Relaxed structures from a DFT study of CoAl (Pm-3m); under a constant hydrostatic pressure of 8 GPa, in shear on (110) along [001]

They can include metastable forms, forms that only their symmetry keeps from distorting, and reference structures, such as a clean host or a free molecule. Many lattices were held, and may come from another functional.

The crystal (CoAl), relaxed in r2SCAN with the lattice free, under a hydrostatic pressure of 8 GPa:
{"group": "Pm-3m", "cell": {"a": 2.785}, "sites": [["Al", "1b", 0.5, 0.5, 0.5], ["Co", "1a", 0, 0, 0]]}

The crystal (CoAl), relaxed in r2SCAN with its shear strain held at 1.4% and its other strains free, under a hydrostatic pressure of 8 GPa:
{"group": "C2/m", "cell": {"a": 3.94, "b": 3.939, "c": 2.785, "beta": 90.8}, "sites": [["Al", "2d", 0, 0.5, 0.5], ["Co", "2a", 0, 0, 0]]}

The crystal (CoAl), relaxed in r2SCAN with its shear strain held at 3.5% and its other strains free, under a hydrostatic pressure of 8 GPa:
{"group": "C2/m", "cell": {"a": 3.948, "b": 3.938, "c": 2.784, "beta": 92.0}, "sites": [["Al", "2d", 0, 0.5, 0.5], ["Co", "2a", 0, 0, 0]]}

The crystal (CoAl), relaxed in r2SCAN with its shear strain held at 7% and its other strains free, under a hydrostatic pressure of 8 GPa:
{"group": "C2/m", "cell": {"a": 3.974, "b": 3.935, "c": 2.781, "beta": 93.98}, "sites": [["Al", "2d", 0, 0.5, 0.5], ["Co", "2a", 0, 0, 0]]}

The crystal (CoAl), relaxed in r2SCAN with its shear strain held at 10.5% and its other strains free, under a hydrostatic pressure of 8 GPa:
{"group": "C2/m", "cell": {"a": 4.015, "b": 3.929, "c": 2.775, "beta": 95.91}, "sites": [["Al", "2d", 0, 0.5, 0.5], ["Co", "2a", 0, 0, 0]]}

The crystal (CoAl), relaxed in r2SCAN with its shear strain held at 14% and its other strains free, under a hydrostatic pressure of 8 GPa:
{"group": "C2/m", "cell": {"a": 4.069, "b": 3.924, "c": 2.769, "beta": 97.79}, "sites": [["Al", "2d", 0, 0.5, 0.5], ["Co", "2a", 0, 0, 0]]}

The crystal (CoAl), relaxed in r2SCAN with its shear strain held at 17.5% and its other strains free, under a hydrostatic pressure of 8 GPa:
{"group": "C2/m", "cell": {"a": 4.135, "b": 3.916, "c": 2.762, "beta": 99.6}, "sites": [["Al", "2d", 0, 0.5, 0.5], ["Co", "2a", 0, 0, 0]]}

The crystal (CoAl), relaxed in r2SCAN with its shear strain held at 21% and its other strains free, under a hydrostatic pressure of 8 GPa:
{"group": "C2/m", "cell": {"a": 4.208, "b": 3.912, "c": 2.754, "beta": 101.34}, "sites": [["Al", "2d", 0, 0.5, 0.5], ["Co", "2a", 0, 0, 0]]}

The crystal (CoAl), relaxed in r2SCAN with its shear strain held at 24.5% and its other strains free, under a hydrostatic pressure of 8 GPa:
{"group": "C2/m", "cell": {"a": 4.288, "b": 3.907, "c": 2.746, "beta": 103.01}, "sites": [["Al", "2d", 0, 0.5, 0.5], ["Co", "2a", 0, 0, 0]]}

The crystal (CoAl), relaxed in r2SCAN with its shear strain held at 31.5% and its other strains free, under a hydrostatic pressure of 8 GPa:
{"group": "C2/m", "cell": {"a": 4.46, "b": 3.906, "c": 2.727, "beta": 106.15}, "sites": [["Al", "2d", 0, 0.5, 0.5], ["Co", "2a", 0, 0, 0]]}

The crystal (CoAl), relaxed in r2SCAN with its shear strain held at 35% and its other strains free, under a hydrostatic pressure of 8 GPa:
{"group": "C2/m", "cell": {"a": 4.551, "b": 3.909, "c": 2.715, "beta": 107.64}, "sites": [["Al", "2d", 0, 0.5, 0.5], ["Co", "2a", 0, 0, 0]]}

The crystal (CoAl), relaxed in r2SCAN with its shear strain held at 28% and its other strains free, under a hydrostatic pressure of 8 GPa:
{"group": "C2/m", "cell": {"a": 4.372, "b": 3.906, "c": 2.737, "beta": 104.61}, "sites": [["Al", "2d", 0, 0.5, 0.5], ["Co", "2a", 0, 0, 0]]}

The crystal (CoAl), relaxed in PBEsol with the lattice free, under a hydrostatic pressure of 8 GPa:
{"group": "Pm-3m", "cell": {"a": 2.788}, "sites": [["Al", "1b", 0.5, 0.5, 0.5], ["Co", "1a", 0, 0, 0]]}

The crystal (CoAl), relaxed in PBEsol with its shear strain held at 1.4% and its other strains free, under a hydrostatic pressure of 8 GPa:
{"group": "C2/m", "cell": {"a": 3.945, "b": 3.943, "c": 2.788, "beta": 90.8}, "sites": [["Al", "2d", 0, 0.5, 0.5], ["Co", "2a", 0, 0, 0]]}

The crystal (CoAl), relaxed in PBEsol with its shear strain held at 3.5% and its other strains free, under a hydrostatic pressure of 8 GPa:
{"group": "C2/m", "cell": {"a": 3.953, "b": 3.942, "c": 2.786, "beta": 92.0}, "sites": [["Al", "2d", 0, 0.5, 0.5], ["Co", "2a", 0, 0, 0]]}

The crystal (CoAl), relaxed in PBEsol with its shear strain held at 7% and its other strains free, under a hydrostatic pressure of 8 GPa:
{"group": "C2/m", "cell": {"a": 3.981, "b": 3.94, "c": 2.782, "beta": 93.98}, "sites": [["Al", "2d", 0, 0.5, 0.5], ["Co", "2a", 0, 0, 0]]}

The crystal (CoAl), relaxed in PBEsol with its shear strain held at 10.5% and its other strains free, under a hydrostatic pressure of 8 GPa:
{"group": "C2/m", "cell": {"a": 4.024, "b": 3.935, "c": 2.775, "beta": 95.91}, "sites": [["Al", "2d", 0, 0.5, 0.5], ["Co", "2a", 0, 0, 0]]}

The crystal (CoAl), relaxed in PBEsol with its shear strain held at 14% and its other strains free, under a hydrostatic pressure of 8 GPa:
{"group": "C2/m", "cell": {"a": 4.08, "b": 3.929, "c": 2.768, "beta": 97.78}, "sites": [["Al", "2d", 0, 0.5, 0.5], ["Co", "2a", 0, 0, 0]]}

The crystal (CoAl), relaxed in PBEsol with its shear strain held at 17.5% and its other strains free, under a hydrostatic pressure of 8 GPa:
{"group": "C2/m", "cell": {"a": 4.147, "b": 3.923, "c": 2.759, "beta": 99.58}, "sites": [["Al", "2d", 0, 0.5, 0.5], ["Co", "2a", 0, 0, 0]]}

The crystal (CoAl), relaxed in PBEsol with its shear strain held at 21% and its other strains free, under a hydrostatic pressure of 8 GPa:
{"group": "C2/m", "cell": {"a": 4.223, "b": 3.917, "c": 2.751, "beta": 101.31}, "sites": [["Al", "2d", 0, 0.5, 0.5], ["Co", "2a", 0, 0, 0]]}

The crystal (CoAl), relaxed in PBEsol with its shear strain held at 24.5% and its other strains free, under a hydrostatic pressure of 8 GPa:
{"group": "C2/m", "cell": {"a": 4.306, "b": 3.912, "c": 2.743, "beta": 102.96}, "sites": [["Al", "2d", 0, 0.5, 0.5], ["Co", "2a", 0, 0, 0]]}

The crystal (CoAl), relaxed in PBEsol with its shear strain held at 31.5% and its other strains free, under a hydrostatic pressure of 8 GPa:
{"group": "C2/m", "cell": {"a": 4.481, "b": 3.912, "c": 2.722, "beta": 106.09}, "sites": [["Al", "2d", 0, 0.5, 0.5], ["Co", "2a", 0, 0, 0]]}

The crystal (CoAl), relaxed in PBEsol with its shear strain held at 35% and its other strains free, under a hydrostatic pressure of 8 GPa:
{"group": "C2/m", "cell": {"a": 4.57, "b": 3.914, "c": 2.713, "beta": 107.58}, "sites": [["Al", "2d", 0, 0.5, 0.5], ["Co", "2a", 0, 0, 0]]}

The crystal (CoAl), relaxed in PBEsol with its shear strain held at 28% and its other strains free, under a hydrostatic pressure of 8 GPa:
{"group": "C2/m", "cell": {"a": 4.391, "b": 3.912, "c": 2.733, "beta": 104.56}, "sites": [["Al", "2d", 0, 0.5, 0.5], ["Co", "2a", 0, 0, 0]]}

The crystal (CoAl), relaxed in RPBE with the lattice free, under a hydrostatic pressure of 8 GPa:
{"group": "Pm-3m", "cell": {"a": 2.832}, "sites": [["Al", "1b", 0.5, 0.5, 0.5], ["Co", "1a", 0, 0, 0]]}

The crystal (CoAl), relaxed in RPBE with its shear strain held at 1.4% and its other strains free, under a hydrostatic pressure of 8 GPa:
{"group": "C2/m", "cell": {"a": 4.007, "b": 4.005, "c": 2.832, "beta": 90.8}, "sites": [["Al", "2d", 0, 0.5, 0.5], ["Co", "2a", 0, 0, 0]]}

The crystal (CoAl), relaxed in RPBE with its shear strain held at 3.5% and its other strains free, under a hydrostatic pressure of 8 GPa:
{"group": "C2/m", "cell": {"a": 4.015, "b": 4.004, "c": 2.83, "beta": 92.0}, "sites": [["Al", "2d", 0, 0.5, 0.5], ["Co", "2a", 0, 0, 0]]}

The crystal (CoAl), relaxed in RPBE with its shear strain held at 7% and its other strains free, under a hydrostatic pressure of 8 GPa:
{"group": "C2/m", "cell": {"a": 4.043, "b": 4.002, "c": 2.825, "beta": 93.98}, "sites": [["Al", "2d", 0, 0.5, 0.5], ["Co", "2a", 0, 0, 0]]}

The crystal (CoAl), relaxed in RPBE with its shear strain held at 10.5% and its other strains free, under a hydrostatic pressure of 8 GPa:
{"group": "C2/m", "cell": {"a": 4.088, "b": 3.997, "c": 2.818, "beta": 95.91}, "sites": [["Al", "2d", 0, 0.5, 0.5], ["Co", "2a", 0, 0, 0]]}

The crystal (CoAl), relaxed in RPBE with its shear strain held at 14% and its other strains free, under a hydrostatic pressure of 8 GPa:
{"group": "C2/m", "cell": {"a": 4.145, "b": 3.991, "c": 2.812, "beta": 97.77}, "sites": [["Al", "2d", 0, 0.5, 0.5], ["Co", "2a", 0, 0, 0]]}

The crystal (CoAl), relaxed in RPBE with its shear strain held at 17.5% and its other strains free, under a hydrostatic pressure of 8 GPa:
{"group": "C2/m", "cell": {"a": 4.214, "b": 3.985, "c": 2.804, "beta": 99.58}, "sites": [["Al", "2d", 0, 0.5, 0.5], ["Co", "2a", 0, 0, 0]]}

The crystal (CoAl), relaxed in RPBE with its shear strain held at 21% and its other strains free, under a hydrostatic pressure of 8 GPa:
{"group": "C2/m", "cell": {"a": 4.291, "b": 3.979, "c": 2.795, "beta": 101.3}, "sites": [["Al", "2d", 0, 0.5, 0.5], ["Co", "2a", 0, 0, 0]]}

The crystal (CoAl), relaxed in RPBE with its shear strain held at 24.5% and its other strains free, under a hydrostatic pressure of 8 GPa:
{"group": "C2/m", "cell": {"a": 4.374, "b": 3.974, "c": 2.787, "beta": 102.96}, "sites": [["Al", "2d", 0, 0.5, 0.5], ["Co", "2a", 0, 0, 0]]}

The crystal (CoAl), relaxed in RPBE with its shear strain held at 31.5% and its other strains free, under a hydrostatic pressure of 8 GPa:
{"group": "C2/m", "cell": {"a": 4.554, "b": 3.973, "c": 2.768, "beta": 106.08}, "sites": [["Al", "2d", 0, 0.5, 0.5], ["Co", "2a", 0, 0, 0]]}

The crystal (CoAl), relaxed in RPBE with its shear strain held at 35% and its other strains free, under a hydrostatic pressure of 8 GPa:
{"group": "C2/m", "cell": {"a": 4.646, "b": 3.975, "c": 2.758, "beta": 107.56}, "sites": [["Al", "2d", 0, 0.5, 0.5], ["Co", "2a", 0, 0, 0]]}

The crystal (CoAl), relaxed in RPBE with its shear strain held at 28% and its other strains free, under a hydrostatic pressure of 8 GPa:
{"group": "C2/m", "cell": {"a": 4.462, "b": 3.972, "c": 2.778, "beta": 104.56}, "sites": [["Al", "2d", 0, 0.5, 0.5], ["Co", "2a", 0, 0, 0]]}
